Computed values

At the r2SCAN+rVV10 level, C18H8O2S2 (P21/c, No. 14) shows an electron effective mass of 1.30 m0. At the r2SCAN+rVV10 level, PS5Cl (P1) shows an electron effective mass of 1.30 m0. At the r2SCAN+rVV10 level, LiAg2NbSe4 (P-42m, No. 111) shows an electron effective mass of 1.30 m0. At the r2SCAN+rVV10 level, Zr2Te4O11Cl2 (P-1, No. 2) shows an electron effective mass of 1.80 m0. According to r2SCAN meta-GGA, Na4AgTeO6 (C2/c, No. 15) has an electron effective mass of 7.30 m0. At the r2SCAN meta-GGA level, Cs2BiWO4(PO4) (Ibca, No. 73) shows an electron effective mass of 2.20 m0. According to r2SCAN+U, Tl3V2F7 (I4/mmm, No. 139) has an electron effective mass of 0.70 m0. According to r2SCAN+rVV10, Ba4OI6 (P63mc) has an electron effective mass of 2.10 m0. At the r2SCAN+rVV10 level, Sr2SnSe5 (P21212) shows an electron effective mass of 0.42 m0. According to r2SCAN meta-GGA, KCu2(SeO4)2(OH)2 (C2/m, No. 12) has an electron effective mass of 2.40 m0. At the r2SCAN+rVV10 level, Sr3AlP3 (Pnma, No. 62) shows an electron effective mass of 0.40 m0. At the r2SCAN+rVV10 level, BaAg2SiTe3S (Cm) shows an electron effective mass of 0.48 m0. At the r2SCAN+U level, GdFePoO6 (P-31c) shows an electron effective mass of 1.10 m0. At the r2SCAN meta-GGA level, Bi3TiTaO9 (P21) shows an electron effective mass of 1.30 m0. According to r2SCAN+rVV10, Rb2K2ZnP2 (R-3m, No. 166) has an electron effective mass of 0.30 m0. At the r2SCAN meta-GGA level, K(H3PO4)(H2PO4) (P21/c) shows an electron effective mass of 0.54 m0. At the r2SCAN meta-GGA level, K2Ga2O(PO4)2 (P-1, No. 2) shows an electron effective mass of 0.53 m0. At the r2SCAN meta-GGA level, Am(HF)(BF4)2F (P21/m, No. 11) shows an electron effective mass of 17.00 m0. According to r2SCAN+rVV10, LiTlSn2Br6 (R3, No. 146) has an electron effective mass of 0.73 m0. According to r2SCAN+U, weberite Na2NiGaF7 has an electron effective mass of 0.58 m0. According to r2SCAN meta-GGA, NaLiO (P4/nmm) has an electron effective mass of 0.54 m0. According to r2SCAN+rVV10, C10H14O (Cmc21) has an electron effective mass of 3.80 m0. According to r2SCAN+rVV10, Pb4SeCl6 (Cm, No. 8) has an electron effective mass of 0.47 m0. According to r2SCAN meta-GGA, Cm6ReO12 (R-3, No. 148) has an electron effective mass of 28.00 m0.